InAl7N8 (space group Cm), Ta on In's site, an ordered alloy by DD-RSH-CAM → nearest-neighbour Ta–N distance, charge state +2 1.92 Å, off-centre displacement of the Ta atom at charge +2 0.04 Å, nearest-neighbour Ta–N distance, charge state +1 1.96 Å, off-centre displacement of the Ta atom at charge +1 0.10 Å, nearest-neighbour Ta–N distance, charge state 0 1.94 Å, off-centre displacement of the Ta atom at charge 0 0.22 Å
m-zirconium dioxide, argon interstitial, at the lowest point of the migration energy curve by HSE06 hybrid DFT (remark: not checked against measurements) → relaxation volume in charge state 0 11.3 Å³
interstitial hydrogen in low-density amorphous InGaZnO4 (5.53 g/cm³), 168-atom supercell, sample 5, EF at the CBM, referenced to ½H2 by r2SCAN meta-GGA (remark: a learned potential made the glass; the activation energy is too high, to judge by measurements) → combined formation (lowest) and long-range migration energy, E_f + Eb, in the +1 charge state 0.05 eV
nitrogen diffusion from below toward the Cu(111) surface, 2.0 N/nm², most stable site at 2.15–4.3 Å depth → most stable site at depth ≤ 2.15 Å by BEEF-vdW on rescaled rev-vdW-DF2 geometries → overall classical barrier height (ZPE excluded) 1.29 eV
polar o-HfO2 co-doped on the cation sublattice with Ca (3.12%) and Nb (6.25%), zero stress, one Hf29Nb2CaO64 special quasirandom structure (SQS) by r2SCAN meta-GGA (remark: not checked against measurements) → a-axis lattice parameter 5.251 Å, lattice parameter b 5.029 Å, unit-cell parameter c 5.063 Å
4H-silicon carbide, hydrogen interstitial paired with a nitrogen interstitial, minimum-energy configuration at every charge state by HSE06 hybrid DFT (remark: not checked against measurements) → relaxation volume of the defect with charge +1, electron chemical potential at the VBM 11.8 Å³, defect relaxation volume in charge state +1 at EF = E_CBM 12.2 Å³, dΔE_f/dε for (001) in-plane biaxial strain (positive in tension), q = +1, εF = 0 at the VBM -359 meV/%, lowest slope of formation energy vs. tensile strain among defect orientations, uniaxial stress along [100], charge +1, Fermi level at the valence band maximum -181 meV/%, max. dE_f/dε over orientations (uniaxial stress ∥ [100], tensile ε > 0, q = +1, EF = E_VBM) -63 meV/%
interstitial H at the (101) twin boundary in MnP-type NiSi, most stable site, one solute atom per 1.01 nm² by r2SCAN meta-GGA → distance from the H solute to the nearest Ni atom 1.64 Å, distance from the H solute to the nearest Si atom 2.08 Å, q_Bader of the H solute -0.23 e, volume of the Voronoi polyhedron around the H solute 9.1 Å³
SiH2(NHtBu)2 adsorbed on amorphous SiO2 with 4.1 OH per nm², coverage 0.69 × 10¹⁴ cm⁻², molecular state by r²SCAN+rVV10 (remark: this method missed its lab check; one small patch, and a learned potential made the glass; the surface is metastable, as it has a lower form) → energy of adsorption, negative when adsorption is favorable -1.23 eV